Computed values

Q: What does hybrid DFT (HSE06) give for CuInGeTe3Se (P1)?
A: The electron effective mass is 0.29 m_e.

Task: estimate the DFT (r2SCAN) result for the beryllium lead zinc telluride BePb2Zn2Te5 (R3m, rhombohedral) (remark: doubtful: the gap is so narrow that the bands may be inverted).
Answer: electron effective mass 0.51 m_e

Task: estimate the DFT (PBEsol) result for ordered Ni2Ga2Si0.5Ge0.5 (C2/m, monoclinic).
Answer: formation energy -0.41 eV/atom

Task: estimate the DFT (r2SCAN) result for Y3Cu2PdIn3 (P-62m).
Answer: density of states within about 0.4 eV of the Fermi level 0.536 states/eV per atom and highest zone-centre vibration of the computed cell 173.9 cm⁻¹

Task: estimate the optB88-vdW result for half-Heusler NbIrGe (F-43m, cubic).
Answer: formation energy -0.57 eV/atom

Task: estimate the hybrid DFT (HSE06) result for LaTi2SnC (P4/mmm).
Answer: spin polarisation near the Fermi level 63.37 %, elastic constant C11 132.6 GPa, elastic constant C12 153.2 GPa, elastic constant C13 25.18 GPa, elastic constant C33 198.6 GPa and elastic constant C44 27.04 GPa

Task: estimate the DFT (r2SCAN) result for the lithium yttrium lutetium sulfide Li2YLuS4 (I-4m2, tetragonal).
Answer: density 4.206 g/cm³, mean distance to the nearest neighbour 2.679 Å, lattice constant a 5.375 Å, lattice constant c 11.09 Å, mean distance from Lu to its 6 nearest neighbours 2.679 Å and mean distance from Y to its 6 nearest neighbours 2.702 Å

Q: What does HSE06+BSE give for Sr2ZnO2Br2 (C2/m, monoclinic) (ε_biax = +0.5% in the (100) plane)?
A: The refractive index at 589 nm with excitons is 2.052.

Q: What does rev-vdW-DF2 give for ordered Nb3Mo0.5W1.5 (Amm2, orthorhombic)?
A: The density of states within about 0.2 eV of the Fermi level is 0.778 states/eV per atom.

Task: estimate the PET-OMat-S (machine-learned potential) result for LaLu2In3 (P4/mmm).
Answer: formation energy -0.45 eV/atom

Q: What does optPBE-vdW give for RbK3Se2 (P-4m2)?
A: The hole mass (harmonic mean over directions) is 2.777 m_e.

Q: What does LMBJ give for ScSbO4 (Cmmm, orthorhombic) (under uniaxial strain of +1.6% in the [010] direction)?
A: The calculated smallest direct gap is 3.454 eV.

Task: estimate the hybrid DFT (HSE06) result for intermetallic KLi2Bi (Pmmn, orthorhombic).
Answer: volume 29.1 Å³/atom

Q: What does DFT (r2SCAN) give for RhAsSe (P213, cubic) (pressurized to 10 GPa)?
A: The volume is 16.7 Å³/atom.

Q: What does PET-MAD-S 1.6 (machine-learned potential) give for KNa2Sb (Fm-3m) (-1.6% biaxial strain in the (001) plane)?
A: The energy relative to the unstrained cell is 1.939 meV/atom and the mean in-plane stress, positive in tension is -0.680 GPa.

Task: estimate the vdW-DF-cx result for the potassium lithium cadmium oxide KLiCdO2 (P3m1, trigonal).
Answer: calculated smallest direct gap 1.253 eV